{"compound": "Fe2C", "space_group": "#58", "method": "r2SCAN meta-GGA", "rms displacement along one axis at 298 K (Fe) [Å]": 0.065, "rms displacement along one axis at 298 K (C) [Å]": 0.069}
{"compound": "SrGa2P2", "space_group": "R-3m", "method": "r2SCAN meta-GGA", "rms displacement along one axis at 298 K (Sr) [Å]": 0.090, "rms displacement along one axis at 298 K (Ga) [Å]": 0.087, "rms displacement along one axis at 298 K (P) [Å]": 0.081}
{"compound": "Ca5P8", "space_group": "#12", "method": "r2SCAN meta-GGA", "rms displacement along one axis at 298 K (Ca) [Å]": 0.099, "rms displacement along one axis at 298 K (P) [Å]": 0.084}
{"compound": "TmCoO3", "space_group": "#62", "method": "r2SCAN+U", "rms displacement along one axis at 298 K (Tm) [Å]": 0.059, "rms displacement along one axis at 298 K (Co) [Å]": 0.049, "rms displacement along one axis at 298 K (O) [Å]": 0.066}
{"compound": "NaBO2", "space_group": "R-3c", "method": "r2SCAN meta-GGA", "rms displacement along one axis at 298 K (Na) [Å]": 0.124, "rms displacement along one axis at 298 K (B) [Å]": 0.099, "rms displacement along one axis at 298 K (O) [Å]": 0.116}
{"compound": "Ru2ZrSi", "space_group": "#225", "method": "r2SCAN meta-GGA", "rms displacement along one axis at 298 K (Ru) [Å]": 0.055, "rms displacement along one axis at 298 K (Zr) [Å]": 0.054, "rms displacement along one axis at 298 K (Si) [Å]": 0.073}
{"compound": "minyulite (KAl2(PO4)2F·4H2O)", "method": "r2SCAN+rVV10", "rms displacement along one axis at 298 K (K) [Å]": 0.132, "rms displacement along one axis at 298 K (Al) [Å]": 0.074, "rms displacement along one axis at 298 K (H) [Å]": 0.162, "rms displacement along one axis at 298 K (P) [Å]": 0.070, "rms displacement along one axis at 298 K (O) [Å]": 0.098, "rms displacement along one axis at 298 K (F) [Å]": 0.092}
{"compound": "Heusler Pd2HfAl", "space_group": "#225", "method": "r2SCAN meta-GGA", "rms displacement along one axis at 298 K (Pd) [Å]": 0.148, "rms displacement along one axis at 298 K (Hf) [Å]": 0.119, "rms displacement along one axis at 298 K (Al) [Å]": 0.115}
{"compound": "Ba3(BO3)P", "space_group": "#194", "method": "r2SCAN meta-GGA", "rms displacement along one axis at 298 K (Ba) [Å]": 0.106, "rms displacement along one axis at 298 K (B) [Å]": 0.088, "rms displacement along one axis at 298 K (P) [Å]": 0.111, "rms displacement along one axis at 298 K (O) [Å]": 0.106}
{"compound": "MgZrPd2Sb2", "space_group": "#122", "method": "r2SCAN meta-GGA", "rms displacement along one axis at 298 K (Mg) [Å]": 0.099, "rms displacement along one axis at 298 K (Zr) [Å]": 0.070, "rms displacement along one axis at 298 K (Pd) [Å]": 0.079, "rms displacement along one axis at 298 K (Sb) [Å]": 0.074}
{"compound": "LaRh(BO3)2", "space_group": "#148", "method": "r2SCAN meta-GGA", "rms displacement along one axis at 298 K (La) [Å]": 0.087, "rms displacement along one axis at 298 K (Rh) [Å]": 0.064, "rms displacement along one axis at 298 K (B) [Å]": 0.078, "rms displacement along one axis at 298 K (O) [Å]": 0.096}
{"compound": "Nb10Si6C", "space_group": "P-31m", "method": "r2SCAN meta-GGA", "rms displacement along one axis at 298 K (Nb) [Å]": 0.056, "rms displacement along one axis at 298 K (Si) [Å]": 0.066, "rms displacement along one axis at 298 K (C) [Å]": 0.065}
{"compound": "Cs2Al2Sb2O7", "space_group": "#164", "method": "r2SCAN meta-GGA", "rms displacement along one axis at 298 K (Cs) [Å]": 0.124, "rms displacement along one axis at 298 K (Al) [Å]": 0.097, "rms displacement along one axis at 298 K (Sb) [Å]": 0.099, "rms displacement along one axis at 298 K (O) [Å]": 0.121}
{"compound": "Tl3BS3", "space_group": "#11", "method": "r2SCAN meta-GGA", "rms displacement along one axis at 298 K (Tl) [Å]": 0.208, "rms displacement along one axis at 298 K (B) [Å]": 0.161, "rms displacement along one axis at 298 K (S) [Å]": 0.189}
{"compound": "EuIBr", "space_group": "Pnma", "method": "r2SCAN+rVV10", "rms displacement along one axis at 298 K (Eu) [Å]": 0.122, "rms displacement along one axis at 298 K (I) [Å]": 0.121, "rms displacement along one axis at 298 K (Br) [Å]": 0.117}
{"compound": "BiScS3", "space_group": "#161", "method": "r2SCAN meta-GGA", "rms displacement along one axis at 298 K (Bi) [Å]": 0.111, "rms displacement along one axis at 298 K (Sc) [Å]": 0.097, "rms displacement along one axis at 298 K (S) [Å]": 0.104}